Simulation summary

* Mn3Ni3SbP2 (No. 174), -1.2% isotropic strain within the (0001) plane: MACE-MPA-0 (machine-learned potential) volume 13 Å³/atom
* PbGe7 (No. 156): LAK volume 27 Å³/atom